{"formula": "NbTi5C3N3", "sg": "P3m1", "case": "nitrogen-site oxygen (site 3 of 3), sublattice concentration 1/12", "xc": "HSE06", "mean density of states in a window of roughly ±0.4 eV centred on EF [states/eV per atom]": 0.268}
{"formula": "In2AuSrGe", "sg": "I4mm", "case": "strontium-site sodium, sublattice concentration 1/5", "xc": "LDA", "mean density of states in a window of roughly ±0.4 eV centred on EF [states/eV per atom]": 0.277}
{"formula": "Pd3ScCa2As4", "sg": "P-4m2", "case": "scandium-site zirconium, sublattice concentration 1/4", "xc": "rev-vdW-DF2", "mean density of states in a window of roughly ±0.4 eV centred on EF [states/eV per atom]": 0.367}
{"formula": "Ti2Pt12ZnGa", "sg": "I4/mmm", "xc": "AM05", "mean density of states in a window of roughly ±0.4 eV centred on EF [states/eV per atom]": 0.548}
{"formula": "NiY2Ge6", "sg": "Pm", "xc": "r2SCAN+SOC", "mean density of states in a window of roughly ±0.4 eV centred on EF [states/eV per atom]": 0.254}
{"formula": "InSc3O", "sg": "Pm-3m", "case": "neutral oxygen vacancy, 35 atoms/cell", "xc": "OFR2", "mean density of states in a window of roughly ±0.4 eV centred on EF [states/eV per atom]": 0.779}
{"formula": "BiSn3Te4", "sg": "R-3m", "case": "neutral interstitial oxygen, 32 atoms/cell", "xc": "HISS", "mean density of states in a window of roughly ±0.4 eV centred on EF [states/eV per atom]": 0.306}
{"formula": "FeAlCu2S4", "sg": "I-4", "xc": "r2SCAN", "mean density of states in a window of roughly ±0.4 eV centred on EF [states/eV per atom]": 0.278, "spin polarization ratio near the Fermi energy [%]": -29.07, "maximum site-projected spin moment [μB]": 3.642}
{"formula": "Ti2Co4Al3", "sg": "P-3m1", "xc": "r2SCAN", "mean density of states in a window of roughly ±0.4 eV centred on EF [states/eV per atom]": 0.408, "spin polarization ratio near the Fermi energy [%]": 30.46, "maximum site-projected spin moment [μB]": 1.301}
{"formula": "ZnMg5", "sg": "R32", "case": "neutral antisite magnesium on the zinc sublattice, 48 atoms/cell", "xc": "OFR2", "remark": "doubtful", "mean density of states in a window of roughly ±0.4 eV centred on EF [states/eV per atom]": 0.335}
{"formula": "NbMo7", "sg": "P4/mmm", "case": "V substituting for Nb, 1 in 4", "xc": "mTASK", "mean density of states in a window of roughly ±0.4 eV centred on EF [states/eV per atom]": 0.468}
{"formula": "Al3TiN4", "sg": "I4/mmm", "xc": "HISS", "mean density of states in a window of roughly ±0.4 eV centred on EF [states/eV per atom]": 0.212}